DFT-r2SCAN predicts that CuInGa4Se8 (P-42m) has a volume of 24.7 Å³ per atom.
DFT-r2SCAN predicts that ZnCd4In2S8 (I-4m2) has an energy of formation of -0.81 eV per atom.
DFT-r2SCAN gives CdHgS2 (Pmc2_1) a lowest optical phonon at the zone centre (negative if imaginary) of 22.19 cm⁻¹, a mean lattice thermal conductivity at 300 K of 1.422 W/(m K) and a mean lattice thermal conductivity at 300 K with a single isotope of each element of 1.435 W/(m K).
DFT-PBEsol gives CuNiSn4 (R-3m) a bulk modulus of 84 GPa.
DFT (LDA) gives ScBr3 (R-3) a volume of 27.8 Å³ per atom.
DFT-PBEsol gives ZrRu2Si (Fm-3m) (at p = 3 GPa) a computed smallest direct gap of 0.367 eV.
DFT-HSE06 predicts that AgCu2PS4 (Pmn2_1) (biaxially strained by +0.8% in the (001) plane) has a computed smallest direct gap of 2.552 eV.
SCAN predicts that YRhC2 (Amm2) has a density of states within about 0.2 eV of the Fermi level of 0.179 states/eV per atom.
PET-OMAD-S (machine-learned potential) gives Ta4Au (Fmmm) (biaxially strained by -2% in the (010) plane) a volume of 17.2 Å³ per atom.
EAM (force field) predicts that Fe3Ni2 (C2/m) (remark: without LO-TO splitting) has a top optical phonon of 300 cm⁻¹.
MACE-MPA-0+D3(BJ) (machine-learned potential) predicts that In4PAsSb2 (R3m) (at p = 1.5 GPa) (remark: without LO-TO splitting) has a top optical phonon of 299 cm⁻¹.
DFT-r2SCAN gives TaMo6 (R-3m) (biaxially strained by -1% in the (0001) plane) a lattice constant a of 4.438 Å, a lattice constant c of 19.41 Å, a density of 11.39 g/cm³, a mean distance to the nearest neighbour of 2.714 Å, a shortest distance from Ta to its first shell of neighbours of 2.733 Å and a longest distance from Ta to its first shell of neighbours of 2.796 Å.
DFT-HSE06 predicts that LiAgGa2Te4 (I-4) (+2.4% axial strain in the [110] direction) has a lowest optical phonon at the zone centre (negative if imaginary) of 39.89 cm⁻¹.
r2SCAN+D3(BJ) predicts that CdZn3SnO6 (R3m) has a volume of 12.4 Å³ per atom.
DFT-r2SCAN predicts that MnP-type CoAs has a density of states within about 0.4 eV of the Fermi level of 0.549 states/eV per atom and a highest zone-centre vibration of the computed cell of 303.7 cm⁻¹.
OFR2 predicts that SrLaZn2Sb2 (P-3m1) has a density of states within about 0.2 eV of the Fermi level of 0.517 states/eV per atom.